First-principles data

compound & symmetry & case & theory & remark & result \\
\hline
bare Mo(110) & - & reaction HfCl4 → HfCl4* (between the inhibitors) at a full inhibitor layer of 3-hexyne (bound by hexyne → C6H9* + ½ H2; 3.3 per nm²), less one molecule per cell,, 1.54 nm² cell, gas at 10 Pa & transition-state theory on rev-vdW-DF2//r2SCAN+rVV10 & not checked against measurements; from a constrained structure, not a true saddle; the top may be a constrained point on the way into the layer; with estimated vibrations & log10 of the net rate per site in s⁻¹, ignoring competing reactions (150 °C) 0.2; log10 of the net rate per site in s⁻¹, ignoring competing reactions (250 °C) 0.2; log10 of the net rate per site in s⁻¹, ignoring competing reactions (350 °C) -0.5 \\
amorphous TiO2 & - & reaction Ti-O + HF → Ti-F + H-O of one molecule with one Ti-O bond, at the bond with the lowest transition state found & r2SCAN+rVV10 & barely checked against measurements; a learned potential made the glass; probably about 0.2 eV too low, to judge by coupled cluster on molecules; the search is unsure in glasses with a metal; the molecule may have easier ways to react; the attacked bond doesn't fully break; includes the molecule's move from another atom, where it may react more easily & activation barrier (from the molecule's lowest state beside the bond) 0.14 eV \\
H2S adsorbed on bare amorphous Al2O3 & - & coverage 0.90 per nm², reacted: split into SH (on Al) and H (on O), 1 S-H bond opened & HSE06-D3//r2SCAN+rVV10 & not checked against measurements; one small patch, and a learned potential made the glass; other products may be lower & reactive adsorption energy from the gas (negative if exothermic) -1.84 eV \\
Al(CH$_3$CH(CH$_2$)CH$_3$)I2* → AlI$_2$* + CH$_3$CH(CH$_2$)CH$_3$* on the Al-terminated γ-TiAl(110) surface & - & - & rev-vdW-DF2 & this method puts whole depositions too far uphill & reaction energy (each species adsorbed separately) 0.12 eV \\
interstitial oxygen in amorphous indium zinc oxide (In:Zn = 1:3) & - & at a site where it rests at charge 0 as a peroxide ion, with O bonded to Zn at 1.94 Å, Zn at 2.09 Å, In at 2.42 Å, and O bonded to Zn at 2.01 Å, In at 2.16 Å, Zn at 2.50 Å, Fermi level at the conduction band minimum, against ½O2 & HISS & a learned potential made the glass; not checked against measurements, and a related check on crystals missed; a single hole may be bound too weakly; one site in one model & formation energy (charge -1) 0.29 eV \\
cyclo[C(CC)CCHCCHCH] adsorbed on Ru(10-11) & - & - & rev-vdW-DF2 & - & shortest bond from adsorbate C to surface Ru 2.03 Å; longest C-C bond length within the adsorbate 1.49 Å \\
Ir & Fm-3m, No. 225 & H at an interstitial site, most favorable position, H 6-fold coordinated by Ir & r²SCAN & - & vibrational energy ħω of H in the fixed host (lowest of three modes) 57 meV; vibrational energy ħω of H in the fixed host (middle of three modes) 57 meV; vibrational energy ħω of H in the fixed host (highest of three modes) 57 meV \\
the gas-phase dissociative electron attachment e⁻ + Rh(iPr-amd)(CO) → Rh(iPr-amd)⁻ + CO & - & iPr-amd: N,N'-diisopropylacetamidinato & B2GP-PLYP-D3(BJ)//ωB97X-D3(BJ) & not checked against measurements; a ground state's spin is unsure & thermochemical threshold energy at 0 K 2.32 eV \\
F-terminated TiN(111) (a full F monolayer on the sites of the next N layer) & - & reaction F* + BuSH → SBu* + HF (BuSH = butanethiol), lateral cell area 0.93 nm², under 10 Pa of gas & transition-state theory on rev-vdW-DF2//r2SCAN+rVV10 & this method missed its lab check on sticking probabilities & log10 of the net rate per site in s⁻¹, ignoring competing reactions (150 °C) -17.4; log10 of the net rate per site in s⁻¹, ignoring competing reactions (250 °C) -14.4; log10 of the net rate per site in s⁻¹, ignoring competing reactions (350 °C) -12.3; log10 of the net rate per site in s⁻¹, ignoring competing reactions (450 °C) -10.8 \\
fragmentation of surface-bound Al(CH$_3$CH(CH$_2$)CH$_3$)(CH$_3$O) into Al(CH$_3$O) and CH$_3$CH(CH$_2$)CH$_3$ adsorbates on the aluminum-terminated (110) facet of Al$_3$Ta & - & - & r2SCAN+rVV10//rev-vdW-DF2 & this method puts whole depositions too far uphill & reaction energy (each species adsorbed separately) 1.06 eV \\
Nb(110) with a terrace Cl coverage of 3.3 nm⁻² & - & etch step *NbCl4 + *Cl → NbCl5(g) (the Nb is an adatom, and takes Cl from the terrace), lateral cell area of 1.23 nm² & r2SCAN+rVV10 & - & zero-point correction to the reaction energy (to the separated products) -0.02 eV \\
gaseous HfCl3(NHtBu) & - & name: (tert-butylamido)trichlorohafnium & ωB97M-V without VV10//ωB97X-D3(BJ) & not checked against measurements & mean static electronic polarizability 20.6 Å³ \\
4H-CSi & P6$_3$mc, No. 186 & Pt replacing Si, hexagonal Si position in the 4H lattice, charge q = -1, 3 unpaired e⁻, free-carrier scattering omitted, defects at 1E20/cm3 & r2SCAN + T-matrix and Boltzmann transport & this method missed its lab check on dopants that give free carriers; the defect's scattering is probably a little low; leaves out scattering by the defect's spin or reorientation & mean phonon-defect scattering rate from the force-constant change alone (2 THz) 0.085 ns⁻¹; mean phonon-defect scattering rate from the force-constant change alone (3 THz) 0.49 ns⁻¹; mean phonon-defect scattering rate from the force-constant change alone (4 THz) 1.9 ns⁻¹; mean phonon-defect scattering rate from the force-constant change alone (6 THz) 32 ns⁻¹; mean phonon-defect scattering rate from the force-constant change alone (8 THz) 150 ns⁻¹; mean phonon-defect scattering rate from the force-constant change alone (12 THz) 94 ns⁻¹ \\
Si-terminated C49-TiSi$_2$(021) (unit cell with a < c < b) with an adsorbed layer of SiCl & - & simulation cell of 1.36 nm² in the surface plane & r2SCAN+rVV10//rev-vdW-DF2 & not checked against measurements & mean formation energy per adsorbate (0.7 per nm², against SiH4(g), HCl(g) and H2(g)) -1.58 eV; mean formation energy per adsorbate (3.7 per nm², against SiH4(g), HCl(g) and H2(g)) -1.38 eV; mean formation energy per adsorbate (7.4 per nm², against SiH4(g), HCl(g) and H2(g)) -1.30 eV; mean formation energy per adsorbate (8.8 per nm², against SiH4(g), HCl(g) and H2(g)) -1.12 eV; mean formation energy per adsorbate (11.1 per nm², against SiH4(g), HCl(g) and H2(g)) -0.90 eV \\
clean cobalt (0001) surface & - & tricarbonyl(trimethylenemethane)ruthenium adsorbed on a full inhibitor layer of 3-hexyne (bound by hexyne → C6H9* + ½ H2; 3.4 per nm²), less one molecule per cell,, lateral cell area 1.47 nm², under 10 Pa of gas & transition-state theory on r2SCAN+rVV10 & not checked against measurements; the reference layer relaxed to a lower form; with estimated vibrations & log10 of the equilibrium fractional coverage by the intact molecule, ignoring reactions (250 °C) -4.9 \\
amorphous InGaZnO4 of low density (4.75 g/cm³) & - & In atom (neighbours O at 2.10, 2.14, 2.19 and 2.37 Å; nearest metal In at 3.06 Å; 2.04 Å from the defect) with the most spin in its sphere at an O vacancy (charge +1; the missing O was bonded to 3 In; nearest metals In at 2.0 Å, In at 2.3 Å, In at 2.4 Å, Ga at 3.3 Å and Ga at 3.7 Å) & r²SCAN & a learned potential made the glass; this form is never the stable one in HSE06 & net s spin on the atom (in its PAW sphere) 0.123 electrons; net p spin on the atom (in its PAW sphere) 0.059 electrons; net d spin on the atom (in its PAW sphere) 0.006 electrons \\